Within PBEsol on HSE06 geometries, the fluorine–fluorine complex (F_O–Fᵢ) in monoclinic ZrO₂ (charge -1, spin 1/2, on the O site with 3 Zr at a mean 2.09 Å, about C1 symmetry, nucleus: Zr with 6 O at 2.13 to 2.30 Å and 2 F at 2.31 to 2.52 Å, with the most spin) is found to have a Voronoi atomic spin population ρ of 0.353 electrons.